Compound	Symmetry	Theory	Remark	Energy relative to the composition-weighted average of Ba₄Au₃ and Ba₄Cu₃ in their C2/m forms [meV per atom]
Ba4CuAu2	C2/m	MS-PBEl	doubtful: it includes the strain energy of another functional's geometry	-10.04